{"compound": "ZrRuP", "space_group": "P31m", "method": "optB88-vdW", "remark": "doubtful: the average over energy may be far from the value at the Fermi level itself, and can even change the other way", "density of states N(E) averaged over approximately EF ± 0.4 eV [states/eV per atom]": 0.522}
{"compound": "In8Te2Se3S3", "space_group": "Cm", "system": "sheet, 2-layer", "method": "rVV10", "me* [m_0]": 0.16}